Calculated properties

r2SCAN run on near-interface O vacancy with 2 N substituted for 2 O beside it, for amorphous Al₂O₃ on amorphous In₃GaZn₂O₈, z = 0.4 Å into amorphous In₃GaZn₂O₈, with z = 0 at interface 1 (remark: one site in one model; a lower structure may be missing; an unsure charge correction; not checked against measurements) finished: passivation reaction energy (negative if exothermic) exchanging atoms with N2 molecules and O2 molecules (Fermi level at mid-gap of amorphous In3GaZn2O8) = 7.97 eV
r2SCAN run on an O vacancy with 2 N in place of 2 O beside it near the interface of amorphous Al2O3 on bixbyite In2O3(001), 0.0 Å into the bixbyite In2O3 from interface 1 (remark: one site in one model; includes a wider rearrangement of the stack; not checked against measurements) finished: passivation reaction energy (negative if exothermic) exchanging atoms with N2 molecules and O2 molecules (Fermi level at mid-gap of bixbyite In2O3) = 3.45 eV
HISS run on near-interface O vacancy with 2 N substituted for 2 O beside it, for amorphous Al₂O₃ on amorphous InGaZn₄O₇, z = 0.2 Å into amorphous Al₂O₃, with z = 0 at interface 1 (remark: one site in one model; a nearby site is lower; a lower state of another sort isn't counted; a lower structure may be missing; includes a wider rearrangement of the stack; not checked against measurements) finished: passivation reaction energy (negative if exothermic) exchanging atoms with N2 molecules and O2 molecules (Fermi level at mid-gap of amorphous InGaZn4O7) = 8.26 eV
HSE06 run on near-interface O vacancy with 2 N substituted for 2 O beside it, for amorphous SiO₂ on amorphous InGaZnO₄, z = 1.3 Å into amorphous InGaZnO₄, with z = 0 at interface 1 (remark: one site in one model; a lower structure may be missing; a nearby site is lower; a lower state of another sort isn't counted; includes a wider rearrangement of the stack; an unsure charge correction; not checked against measurements) finished: passivation reaction energy (negative if exothermic) exchanging atoms with N2 molecules and O2 molecules (Fermi level at mid-gap of amorphous InGaZnO4) = 8.46 eV
r2SCAN run on near-interface O vacancy with 2 N substituted for 2 O beside it, for amorphous HfO₂ on amorphous InGa₃Zn₂O₈, z = 0.2 Å into amorphous HfO₂, with z = 0 at interface 1 (remark: one site in one model; includes a wider rearrangement of the stack; a lower structure may be missing; the defect moves or rebonds away from this site; not checked against measurements) finished: passivation reaction energy (negative if exothermic) exchanging atoms with N2 molecules and O2 molecules (Fermi level at mid-gap of amorphous InGa3Zn2O8) = 7.45 eV
HISS run on an O vacancy with 2 N in place of 2 O beside it near the interface of amorphous Al2O3 on amorphous InGaZnO4, 0.2 Å into the amorphous InGaZnO4 from interface 1 (remark: one site in one model; a lower structure may be missing; includes a wider rearrangement of the stack; an unsure charge correction; not checked against measurements) finished: passivation reaction energy (negative if exothermic) exchanging atoms with N2 molecules and O2 molecules (Fermi level at mid-gap of amorphous InGaZnO4) = 5.77 eV
HSE06 run on near-interface O vacancy with 2 N substituted for 2 O beside it, for amorphous HfO₂ on amorphous In₂O₃, z = 5.4 Å into amorphous HfO₂, with z = 0 at interface 1 (remark: one site in one model; a nearby site is lower; a lower state of another sort isn't counted; a lower structure may be missing; the defect moves or rebonds away from this site; includes a wider rearrangement of the stack; an unsure charge correction; not checked against measurements) finished: passivation reaction energy (negative if exothermic) exchanging atoms with N2 molecules and O2 molecules (Fermi level at mid-gap of amorphous In2O3) = 4.50 eV